Calculated properties

With mBJ, we obtain for CuAlF4 (space group P-43m) an effective mass of electrons of 0.68 m_e.

Calculations on alpha-AgGaO2 (space group R-3m) (+1.5% biaxial strain in the (0001) plane) with MVS yield an effective mass of electrons of 0.37 m_e.